DFT results

Task: estimate the revTPSS result for MoZrN2 in P4/mmm.
Answer: volume 11.1 Å³ per atom

Q: What does r2SCAN+D3(BJ) give for WMo3S6Te2 in Imm2 (+3% (010) biaxial strain, out-of-plane dimension fixed)?
A: The mean distance to the nearest neighbour is 2.473 Å, the shortest distance from Te to its first shell of neighbours is 2.716 Å and the longest distance from Te to its first shell of neighbours is 2.723 Å.

Q: What does GGA-PBEsol give for Pb2SnTiO6 in P4/mmm (under 9 GPa)?
A: The volume is 12.2 Å³ per atom.

Task: estimate the DFT-LDA result for Ga2PAs in P3m1 (+1.6% axial strain along [0001] at fixed cross-section).
Answer: mean electron effective mass 0.17 electron masses

Q: What does GGA-PBE give for Ca6AuMg in C2/m?
A: The mean distance from the Mg site to its 10 nearest neighbours is 3.591 Å.

Task: estimate the SevenNet-l3i5 (machine-learned potential) result for Na3Co3GeO8 in P2/m.
Answer: bulk modulus 110 GPa

Q: What does GGA-PBE give for TaNb2N3 in C2/m (under 7.5 GPa)?
A: The longest distance from N to its first shell of neighbours is 2.271 Å and the change in volume is -2.281 %.

Task: estimate the rev-vdW-DF2 result for a free-standing 2D crystal of magnesium thioaluminate.
Answer: mean in-plane Young's modulus of the sheet 114.1 N/m